First-principles data

According to HSE06, B on Si's site with added H near the interface of pseudomorphic Si0.75Ge0.25 on Si(001) (located in Si, interface 1 at a distance of 0.7 Å) (remark: one site in one model; a metastable level; the passivant doesn't stay bonded at the defect; this method missed its lab check) has a trap energy E$_{T}$ − E$_{V}$ for the -1/-2 transition, with respect to the Si$_{0.75}$Ge$_{0.25}$ valence band of 0.45 eV.